DFT results

HSE run on Ga4O8RaSr in Imm2 finished: calculated least direct gap = 4.83 eV, calculated band gap with spin-orbit coupling = 4.80 eV, calculated least direct gap with spin-orbit coupling = 4.80 eV